DFT results

Crystal & Space group & System & Functional & Remark & Result \\
\hline
SiGeO4 & P21 & -1.5% biaxial strain in the (001) plane & PW91 & - & effective mass of electrons 0.63 m₀ \\
ordered Sn0.5Ge0.5 & #156 & (0001) biaxial strain, ε = +1.2% & DFT-PBEsol & - & DOS near EF (about ±0.2 eV) 0.106 states/eV per atom; E(ε) − E(0) 2.353 meV/atom; average in-plane stress (tensile positive) 1.261 GPa \\
CrTaTe4 & #187 & - & DFT (LDA) & - & DOS near EF (about ±0.2 eV) 0.657 states/eV per atom; largest atomic spin magnetic moment 0.000 μ_B \\
TiNbAl2 & #123 & - & DFT-PBE & without LO-TO splitting & highest phonon wavenumber at q = 0 (without LO–TO splitting) 304 cm^-1 \\
MoAl & #65 & - & DFT-PBEsol & - & DOS near EF (about ±0.2 eV) 0.566 states/eV per atom; mean Fermi velocity ⟨vF⟩ 6.631 10⁵ m/s; G_VRH 84.23 GPa; E_VRH 220.2 GPa; Poisson's ratio (Voigt–Reuss–Hill average) 0.307; aggregate compressional wave velocity VP 6.648 km/s \\
lithium chloride & #221 & - & PBE+D3 & doubtful: it includes the strain energy of another functional's geometry & total energy with respect to the NaCl-type structure 288.1 meV/atom \\
antiferrodistortive strontium titanate & - & - & DFT (LDA) & - & relative energy E_rel (reference: P63/mmc structure) -62.93 meV/atom \\
SrHgTe2 & R-3m & - & PET-MAD-S 1.6 (machine-learned potential) & - & elastic stiffness constant C11 42.87 GPa; elastic stiffness constant C12 51.90 GPa; elastic stiffness constant C13 29.84 GPa; elastic stiffness constant C33 59.80 GPa; elastic stiffness constant C44 -1.64 GPa \\